Simulation summary

| Compound | Symmetry | System | Functional | Remark | Work function [eV] |
|---|---|---|---|---|---|
| 1T-titanium(IV) selenide | No. 164 | 2D sheet, 1 monolayer | optB88-vdW | doubtful | 5.57 |
| ZrTi3Se8 | - | sheet | PBEsol | - | 5.33 |